{"formula": "Cs2HgSe", "sg": "Fm-3m", "xc": "GGA-PBEsol", "B0 [GPa]": 16}
{"formula": "Rb3InP2", "sg": "Ibam", "xc": "r2SCAN+D4+SOC", "atomic volume [A^3/atom]": 34.2}
{"formula": "VBaAsO6", "sg": "P312, trigonal", "xc": "MS1", "hole eff. mass (directional harmonic avg.) [m₀]": 2.570}
{"formula": "NbLa2AsO8", "sg": "I-4m2, tetragonal", "case": "+2% biaxial strain in the (100) plane, other dimensions held", "xc": "MACE-MPA-0 (machine-learned potential)", "E_strain [meV atom⁻¹]": 10.85, "average in-plane stress (σxx + σyy)/2 (tensile > 0) [GPa]": 5.027}